{"compound": "LiF(100)", "system": "reaction Li* + F* + CO(g) → Li vacancy + LiF(CO)(g) at a top Li atom (originally bonded to 5 F), 1.18 nm² cell", "method": "rev-vdW-DF2//r2SCAN+rVV10", "remark": "not checked against measurements", "net reaction energy per atom removed [eV]": 3.42}
{"compound": "fluorinated β-Ga2O3(010), with 11.6 F per nm²", "system": "reaction Ga* + 3 F* + 2 H(Me2amd)(g) → Ga vacancy + GaF(Me2amd)2(g) + 2 HF(g) (Me2amd = N,N'-dimethylacetamidinate) at a top Ga atom (originally bonded to 3 F and 2 O), 1.37 nm² cell", "method": "ωB97M-V//r2SCAN+rVV10", "remark": "r2SCAN+rVV10 missed its lab check on which materials etch; the surface is metastable, as it has a lower form", "net reaction energy per atom removed [eV]": 4.46}